Calculated properties

formula  symmetry  system  method  remark  result
Si vacancy defect near the (110) Si/SiO₂ interface  -  Si side of interface 1, 4.7 Å in, site bound to 4 Si  HISS  one site in one model; a nearby site is lower; a lower state of another sort isn't counted; the same calculation in HSE06 missed its lab check  defect effective U parameter centered on charge state +1 0.26 eV; defect effective U parameter centered on charge state 0 0.81 eV
dissociation of MoO(OH)Br₂* into MoO₂Br₂* and H* on Si-terminated hexagonal MoSi₂(101̄1)  -  -  harmonic transition-state theory on RPBE//rev-vdW-DF2  -  log10 k_fwd (s⁻¹) at 200 °C 6.3; log10 k_fwd (s⁻¹) at 300 °C 7.4; log10 k_fwd (s⁻¹) at 400 °C 8.3; log10 of the reverse rate coefficient in s⁻¹ per surface site at 300 °C, for unit coverages of the reacting species 1.8
outward hopping of atomic N at the Ru(0001) facet  -  N areal density 1.7 nm⁻², from the energetically preferred site 2.15–4.3 Å below the surface to that in the top 2.15 Å  r2SCAN+rVV10 + harmonic transition-state theory on rescaled rev-vdW-DF2 geometries and vibrations  -  lg(k/s⁻¹) at 200 °C -5.5; lg(k/s⁻¹) at 300 °C -2.3; lg(k/s⁻¹) at 400 °C 0.0
surface dissociation step Al(C₂H₅)Cl* + * → Al(C₂H₅)* + Cl* on Al/Rh-terminated RhAl(110)  -  -  rev-vdW-DF2  -  Al-Cl bond length in the transition state (breaking bond) 2.74 angstrom; imaginary frequency of the transition state (magnitude, rigid slab) 73 cm^-1; q_ads(TS), net Bader charge 0.40 e; ZPE correction to the forward barrier -0.01 eV
a free-standing (110) film of 8 cation layers cut from monoclinic (P21/c) ZrO2  -  with 1 × (O replaced by NH) on each face per 39 Å² cell  r2SCAN+rVV10  not checked against measurements; sensitive to the arrangement of H  magnitude of the vacuum-level offset between the two faces 0.00 eV; IE shift vs. bare film (from bulk Ev, avg. of both faces) -0.26 eV
alpha-Si₃N₄  -  Cd replacing Si (CdSi), Wyckoff position 6c, coordinated by 4 N at an average distance of 1.73 Å  r²SCAN  this charge state isn't settled  Bader charge on Cd for defect charge state q = +1 1.16 e; Bader charge on Cd for defect charge state q = -4 1.08 e
reaction HCOOH* → CHOH* + O* on Rh(211) precovered with 1.7 hfac per nm²  -  1.78 nm² cell, hfac: hexafluoroacetylacetonate  rev-vdW-DF2  this method missed its lab check on clean surfaces' barriers; the search may have missed a lower arrangement of the layer; any barrier to entering the layer is left out  ETS − E(gas-phase reactant) -0.02 eV
gaseous MoCl4(NMe2)  -  name: tetrachloro(dimethylamido)molybdenum  binary-encounter-Bethe (BEB) theory on Hartree-Fock orbitals with an ωB97M-V threshold  not checked against measurements; Hartree-Fock's electronic state may differ from DFT's  electron-impact total ionization cross section (TICS) at 70 eV 23.6 Å²; electron-impact total ionization cross section (TICS) at 100 eV 22.9 Å²; electron-impact total ionization cross section (TICS) at 200 eV 18.1 Å²; electron-impact total ionization cross section (TICS) at 500 eV 10.5 Å²; electron-impact total ionization cross section (TICS) at 1000 eV 6.37 Å²
gaseous IrCl(PF3)2⁻  -  doublet, anion of: chlorobis(trifluorophosphine)iridium  ωB97X-D3(BJ)  -  Ir–Cl distance 2.334 angstrom; Ir–P distance (center to ligand) 2.103 angstrom; min ∠Cl-Ir-P 132 degrees; largest angle subtended at Ir by Cl and P 135 degrees; P–Ir–P valence angle 93 degrees
IrAl  Pm3̄m  substrate-free layer, 2.96 nm thick, parallel to the (110) plane, 14-atomic-layer film with current flowing along [001] at 300 K  RPBE on rescaled r2SCAN geometries  not checked against measurements  ballistic conductance per unit width 16.2 G₀/nm; ballistic Landauer conductance per cross-sectional area G/A 0.419 ×10¹⁵ S/m²; (G_bal/A)/(G_bal/A)_bulk 1.21; conductivity normalised by its bulk value at the same constant τ 0.993
amorphous InGaZnO₄ (a-InGaZnO₄)  -  O atom (bonded to 1 In and 3 Zn; 3.18 Å from the defect) at interstitial H (charge +1; as a hydroxyl; nearest metals Zn at 2.3 Å, Ga at 2.4 Å, Zn at 2.8 Å, In at 3.0 Å and Ga at 3.1 Å)  r²SCAN  such values missed their lab check; a learned potential made the glass; the structure isn't a minimum in HSE06; includes a lasting rearrangement of the glass  C_Q (e²qQ/h) of ¹⁷O 1.68 MHz; EFG asymmetry parameter η 0.36
Ir(111) surface carrying 15.7 adsorbed chlorine atoms per nm², with no termination before adsorption  -  removal of one surface atom as IrCl3(g), in-plane supercell area: 0.76 nm2  rev-vdW-DF2//r2SCAN+rVV10  not checked against measurements; a rebuilt layer, which a real surface needn't reach; an upper bound  removal energy at the easiest site found, with any ligands taken from the surface 3.41 eV
the reaction cyclo[CH2CH2CH2CH2CHCH]* → cyclo[CH2CH2CH2CHCHCH]* + H* on Si-terminated C49-TiSi2(021) (axes a < c < b)  -  -  RPBE//rev-vdW-DF2  -  ETS − EIS, with the adsorbed reactant as initial state 1.23 eV; ETS − E(gas-phase reactant) 1.14 eV
amorphous SiO₂ after drying, with 1.4 free OH/nm² and exposed, strained Si centers  -  O atom (in C4H10O3P; bonded to P; accepting an H bond from O) of reacted BuPO3H2 (split into C4H10O3P (on Si) and H (on O)), adsorption density 0.69 nm⁻²  r2SCAN ΔSCF on r2SCAN+rVV10 geometries  its lab check passed, but had no case like this; one small patch, and a learned potential made the glass; the surface is metastable, as it has a lower form; other products may be lower  O 1s XPS binding energy referred to the vacuum level of the surface before adsorption and calibrated to a single measured peak 537.14 eV; O 1s BE shift from the substrate signal -1.03 eV; initial-state component of the O 1s binding energy shift with respect to the substrate line -0.94 eV; O 1s core-level shift from the substrate line (final-state part only) -0.09 eV
non-crystalline Si₂N₂O with functional groups at areal densities of 1.7 nm⁻² (NH₂), 3.4 nm⁻² (OH) and 3.4 nm⁻² (NH)  -  etch step (*NH)2(*O)SiF + H2O(g) → (*NH)(*O)SiF(OH) + *NH2 (H2O breaking the Si-N back bond), 1.18 nm² cell, at the silicon atom that initially has bonds of 1.59 Å to fluorine, 1.64 Å to oxygen and 1.69 and 1.71 Å to nitrogen and loses the 1.71 Å bond  rev-vdW-DF2//r2SCAN+rVV10  not checked against measurements; one patch of a glass that a learned potential made; one site of one small amorphous model; the surface is metastable, as it has a lower form  ΔE_ads prior to reaction (< 0 when bound) -0.50 eV
gaseous Pb(OH)4  -  name: tetrahydroxolead  binary-encounter-Bethe (BEB) theory on Hartree-Fock orbitals with an ωB97M-V threshold  not checked against measurements; too low, as an outer core shell is left out  electron-impact total ionization cross section (TICS) at 100 eV 9.83 Å²; electron-impact total ionization cross section (TICS) at 200 eV 8.41 Å²; electron-impact total ionization cross section (TICS) at 500 eV 5.23 Å²; electron-impact total ionization cross section (TICS) at 1000 eV 3.24 Å²
wurtzite Ga0.75Sc0.25N with compensating vacancies on 4.17% of the cation sites and compensating vacancies on 4.17% of the N sites  -  stress-free, one quasi-random Ga34Sc12N46 cell, single domain  LDA  the same calculation in r2SCAN+rVV10 missed its lab check  piezoelectric strain coefficient d33 6.7 pm/V; piezoelectric strain coefficient d31 -4.4 pm/V; piezoelectric strain coefficient d15 -9.4 pm/V; effective piezoelectric coefficient d33,f of a clamped film along c 3.49 pm/V
Cl⁻ + BCl₂(OH₂)⁺ ion-pair channel of gas-phase BCl₃(OH₂) under electron impact  -  -  ωB97M-V//ωB97X-D3(BJ)  not checked against measurements  0 K thermochemical limit for the reaction 7.03 eV
zircon-type HfSiO₄  -  La at an interstitial site (Laᵢ), at the energy minimum of the migration path  GGA-PBEsol  not checked against measurements  minimum eigenvalue of the elastic dipole tensor P(q = +3), electron chemical potential at the VBM (positive for a defect that expands the host) 26.1 eV; intermediate principal value of the force dipole tensor (elastic dipole, positive for dilation of the crystal) in the +3 charge state, EF at the valence band top 27.6 eV; maximum eigenvalue of the elastic dipole tensor Pij for q = +3 and EF = E_VBM (positive = expansive) 45.5 eV
aqueous conversion of [LaF2(H2O)6]⁺ (dodecahedral, singlet) to [LaF2(H2O)5]⁺ (capped trigonal prismatic, singlet)  -  reaction balanced with liquid water  r2SCAN-D4/SMD//B3LYP-D4 with no outer waters  not checked against measurements  Gibbs energy change under standard-state conditions at 25 °C 2.0 kJ/mol
gaseous ZnEt(NCMe)  -  name: (acetonitrile)(ethyl)zinc  ωB97M-V//ωB97X-D3(BJ)  not checked against measurements  adiabatic IE 4.70 eV
Br–Si bond scission of SiBr* to Br* + Si* over Mo(110)  -  -  rev-vdW-DF2  this method missed its lab check; the saddle is mainly another motion than the bond's breaking  ETS − EIS, with the adsorbed reactant as initial state 0.25 eV
the gas-phase dissociative electron attachment e⁻ + CI4 → CI3⁻ + I  -  -  CCSD(T)//ωB97X-D3(BJ)  not checked against measurements  0 K thermochemical limit for the reaction -0.92 eV
amorphous InGaZnO_x (In/Ga/Zn molar ratio 1/1/2)  -  In atom (bonded to 5 O; 2.95 Å from the defect) at an O vacancy holding two H (charge 0; as two H on metals; the missing O was bonded to 1 In and 3 Zn; nearest metals Zn at 1.8 Å, In at 2.1 Å, Zn at 2.1 Å, Zn at 2.6 Å and Zn at 3.5 Å)  LAK on r2SCAN geometries  such values missed their lab check, which had only other elements; a learned potential made the glass  nuclear quadrupole interaction constant C_Q(¹¹⁵In) 243 MHz